r²SCAN run on Cs4AuSe [I41/amd] finished: spectral reflectance R(λ) at 450 nm = 16 %, spectral reflectance R(λ) at 550 nm = 9 %, spectral reflectance R(λ) at 633 nm = 6 %, spectral reflectance R(λ) at 650 nm = 6 %
r²SCAN+rVV10 run on SnN2Te2 [#12] finished: spectral reflectance R(λ) at 450 nm = 37 %, spectral reflectance R(λ) at 550 nm = 32 %, spectral reflectance R(λ) at 633 nm = 31 %, spectral reflectance R(λ) at 650 nm = 31 %
r²SCAN run on Ru2HfAl [#225] finished: spectral reflectance R(λ) at 450 nm = 33 %, spectral reflectance R(λ) at 550 nm = 51 %, spectral reflectance R(λ) at 633 nm = 45 %, spectral reflectance R(λ) at 650 nm = 44 %
r²SCAN run on Sc2Zn5Sn [Cmcm] finished: spectral reflectance R(λ) at 450 nm = 50 %, spectral reflectance R(λ) at 550 nm = 50 %, spectral reflectance R(λ) at 633 nm = 55 %, spectral reflectance R(λ) at 650 nm = 56 %
r²SCAN run on Li2Mg2RhPdZn2 [#115] finished: spectral reflectance R(λ) at 450 nm = 59 %, spectral reflectance R(λ) at 550 nm = 65 %, spectral reflectance R(λ) at 633 nm = 74 %, spectral reflectance R(λ) at 650 nm = 75 %
r²SCAN run on Ag7Te2S2 [C2/m] finished: spectral reflectance R(λ) at 450 nm = 32 %, spectral reflectance R(λ) at 550 nm = 28 %, spectral reflectance R(λ) at 633 nm = 27 %, spectral reflectance R(λ) at 650 nm = 27 %
r²SCAN run on Sr2Ga2Ge3 [Cmcm] finished: spectral reflectance R(λ) at 450 nm = 51 %, spectral reflectance R(λ) at 550 nm = 55 %, spectral reflectance R(λ) at 633 nm = 55 %, spectral reflectance R(λ) at 650 nm = 55 %
r²SCAN run on TaRhP [#62] finished: spectral reflectance R(λ) at 450 nm = 49 %, spectral reflectance R(λ) at 550 nm = 51 %, spectral reflectance R(λ) at 633 nm = 53 %, spectral reflectance R(λ) at 650 nm = 53 %